amorphous Ga-Zn oxide (Ga:Zn = 1:2), Ga atom (bonded to 4 O; 3.35 Å from the defect) at an O vacancy holding one H (charge +1; as H on metal; the missing O was bonded to 1 Ga and 3 Zn; nearest metals Ga at 1.8 Å, Zn at 2.0 Å, Zn at 2.3 Å, Zn at 3.1 Å and Ga at 3.4 Å) by LAK on r²SCAN geometries (remark: such values missed their lab check; a learned potential made the glass; includes a lasting rearrangement of the glass) -> C_Q (e²qQ/h) of ⁷¹Ga 15.8 MHz
a-InGaZnO (In:Ga:Zn = 5:1:3), Ga atom (neighbours O at 1.82, 1.85, 1.85 and 2.00 Å; nearest metal Zn at 2.83 Å; 1.77 Å from the defect) at an O vacancy (charge +2; the missing O was bonded to 1 In, 1 Ga and 1 Zn; nearest metals Ga at 1.8 Å, Zn at 2.1 Å, In at 2.4 Å, Zn at 3.3 Å and In at 3.4 Å) by HSE06 on r²SCAN geometries (remark: such values missed their lab check; a learned potential made the glass) -> C_Q (e²qQ/h) of ⁷¹Ga 39.8 MHz, electric field gradient asymmetry parameter 0.28
non-crystalline Ga-Zn oxide of metal composition Ga:Zn = 1:1, Ga atom (bonded to 4 O; 3.68 Å from the defect) at an O vacancy (charge +2; the missing O was bonded to 2 Ga and 1 Zn; nearest metals Ga at 2.0 Å, Ga at 2.1 Å, Zn at 2.1 Å, Ga at 2.2 Å and Ga at 3.2 Å) by LAK on r²SCAN geometries (remark: such values missed their lab check; a learned potential made the glass; includes a lasting rearrangement of the glass) -> C_Q (e²qQ/h) of ⁷¹Ga -14.0 MHz
Ga2O3 in the amorphous phase, Ga atom (bonded to 5 O; 2.37 Å from the defect) at interstitial H (charge -1; as a hydroxyl; nearest metals Ga at 2.4 Å, Ga at 2.5 Å, Ga at 2.7 Å, Ga at 3.3 Å and Ga at 3.3 Å) by LAK on r²SCAN geometries (remark: such values missed their lab check; a learned potential made the glass; metals trap two of the electrons; includes a lasting rearrangement of the glass) -> C_Q (e²qQ/h) of ⁷¹Ga 28.9 MHz
non-crystalline Ga-Zn oxide of metal composition Ga:Zn = 5:1, Ga atom (bonded to 5 O; 3.50 Å from the defect) at an O vacancy (charge 0; the missing O was bonded to 3 Ga; nearest metals Ga at 1.3 Å, Ga at 1.4 Å, Ga at 3.0 Å, Ga at 3.2 Å and Ga at 3.5 Å) by r2SCAN (remark: such values missed their lab check; a learned potential made the glass; includes a lasting rearrangement of the glass) -> C_Q (e²qQ/h) of ⁷¹Ga 10.4 MHz, electric field gradient asymmetry parameter 0.80
a-InGaZnO (In:Ga:Zn = 1:4:1), Ga atom (bonded to 5 O; to 6 O without the defect; 2.46 Å from the defect) at an O vacancy holding one H (charge +1; as H on metal; the missing O was bonded to 1 In, 1 Ga and 2 Zn; nearest metals Zn at 1.9 Å, Zn at 1.9 Å, In at 2.2 Å, Ga at 2.5 Å and Ga at 3.6 Å) by LAK on r²SCAN geometries (remark: such values missed their lab check; a learned potential made the glass; the sign means little, as η is near 1) -> C_Q (e²qQ/h) of ⁷¹Ga -18.0 MHz
a-InGaZnO (In:Ga:Zn = 1:2:1), Ga atom (bonded to 4 O; 3.27 Å from the defect) at interstitial H (charge -1; as a hydroxyl; nearest metals In at 2.6 Å, In at 2.6 Å, Ga at 2.7 Å, Ga at 2.8 Å and Ga at 3.0 Å) by r2SCAN (remark: such values missed their lab check; a learned potential made the glass; metals trap two of the electrons, and in HSE06 such forms are almost never as stable as charge +1; includes a lasting rearrangement of the glass; the sign means little, as η is near 1) -> C_Q (e²qQ/h) of ⁷¹Ga 18.1 MHz, electric field gradient asymmetry parameter 0.97
amorphous In-Ga oxide (In:Ga = 1:5), Ga atom (bonded to 5 O; 2.99 Å from the defect) at an O vacancy with two H 4.2 and 7.2 Å away (charge +2; as one H on metal and a hydroxyl; the missing O was bonded to 3 Ga; the metals nearest to the vacant site are Ga at 1.9 Å, Ga at 2.2 Å, Ga at 2.3 Å, Ga at 3.0 Å and Ga at 3.0 Å) by LAK on r²SCAN geometries (remark: such values missed their lab check; a learned potential made the glass) -> C_Q (e²qQ/h) of ⁷¹Ga -7.6 MHz